Calculated properties

[r2SCAN+rVV10 shifted to the HSE06 gap] orthorhombic LiPuS4Sb (space group Imma, orthorhombic): long-wavelength limit of the optical refractive index n∞ = 2.89, electronic contribution to the dielectric constant = 8.34, refractive index at 589 nm = 2.74, long-wavelength birefringence = 0.117, birefringence at 589 nm = 0.299, photon energy hν at the 1 per micron onset of direct absorption = 1.05 eV
[r2SCAN+rVV10 shifted to the HSE06 gap] triclinic C26H30Co2N16O6 (space group P-1, triclinic): long-wavelength limit of the optical refractive index n∞ = 1.82, electronic contribution to the dielectric constant = 3.30, refractive index at 589 nm = 2.07, long-wavelength birefringence = 0.236, birefringence at 589 nm = 0.573, photon energy hν at the 1 per micron onset of direct absorption = 2.11 eV
[r2SCAN shifted to the HSE06 gap] trigonal CuH6IrNa2 (space group P-3m1, trigonal): long-wavelength limit of the optical refractive index n∞ = 1.95, electronic contribution to the dielectric constant = 3.81, refractive index at 589 nm = 2.03, long-wavelength birefringence = 0.318, birefringence at 589 nm = 0.396, photon energy hν at the 1 per micron onset of direct absorption = 2.90 eV
[r2SCAN shifted to the HSE06 gap] orthorhombic Ag7ClF2S2 (space group Imm2, orthorhombic): long-wavelength limit of the optical refractive index n∞ = 2.50, electronic contribution to the dielectric constant = 6.25, refractive index at 589 nm = 2.87, long-wavelength birefringence = 0.160, birefringence at 589 nm = 0.459, photon energy hν at the 1 per micron onset of direct absorption = 2.03 eV
[r2SCAN+rVV10 shifted to the HSE06 gap] tetragonal At2Cs (space group I4/mmm, tetragonal): long-wavelength limit of the optical refractive index n∞ = 2.52, electronic contribution to the dielectric constant = 6.36, long-wavelength birefringence = 1.657, birefringence at 589 nm = 4.744, photon energy hν at the 1 per micron onset of direct absorption = 1.86 eV, calculated absorption onset energy minus bandgap = 0.08 eV
[r2SCAN shifted to the HSE06 gap] rhombohedral NaO3Ru (space group R-3, rhombohedral): long-wavelength limit of the optical refractive index n∞ = 2.51, electronic contribution to the dielectric constant = 6.28, refractive index at 589 nm = 2.91, long-wavelength birefringence = 0.523, birefringence at 589 nm = 0.801, photon energy hν at the 1 per micron onset of direct absorption = 2.35 eV
[r2SCAN shifted to the HSE06 gap] Pa2OF8 (space group C2/m): long-wavelength limit of the optical refractive index n∞ = 1.67, electronic contribution to the dielectric constant = 2.79, refractive index at 589 nm = 1.70, long-wavelength birefringence = 0.181, birefringence at 589 nm = 0.195, Abbe number = 40
[r2SCAN+rVV10 shifted to the HSE06 gap] trigonal AsBaCd2P (space group P3m1, trigonal): long-wavelength limit of the optical refractive index n∞ = 3.24, electronic contribution to the dielectric constant = 10.5, refractive index at 589 nm = 3.90, long-wavelength birefringence = 0.098, birefringence at 589 nm = 0.071, photon energy hν at the 1 per micron onset of direct absorption = 1.32 eV
[r2SCAN+rVV10 shifted to the HSE06 gap] rhombohedral La2Se3 (space group R-3c, rhombohedral): long-wavelength limit of the optical refractive index n∞ = 2.44, electronic contribution to the dielectric constant = 5.97, refractive index at 589 nm = 2.63, long-wavelength birefringence = 0.047, birefringence at 589 nm = 0.054, Abbe number = 9.7
[r2SCAN shifted to the HSE06 gap] orthorhombic AlBa3FO4 (space group Pnma, orthorhombic): long-wavelength limit of the optical refractive index n∞ = 1.81, electronic contribution to the dielectric constant = 3.26, refractive index at 589 nm = 1.83, long-wavelength birefringence = 0.021, birefringence at 589 nm = 0.022, Abbe number = 47
[r2SCAN shifted to the HSE06 gap] monoclinic K2O9P2W (space group C2/c, monoclinic): long-wavelength limit of the optical refractive index n∞ = 1.66, electronic contribution to the dielectric constant = 2.77, refractive index at 589 nm = 1.69, long-wavelength birefringence = 0.029, birefringence at 589 nm = 0.030, Abbe number = 42
[r2SCAN+rVV10 shifted to the HSE06 gap] rhombohedral Ca2Cl2Se (space group R-3m, rhombohedral): long-wavelength limit of the optical refractive index n∞ = 1.89, electronic contribution to the dielectric constant = 3.56, refractive index at 589 nm = 1.94, long-wavelength birefringence = 0.041, birefringence at 589 nm = 0.049, Abbe number = 26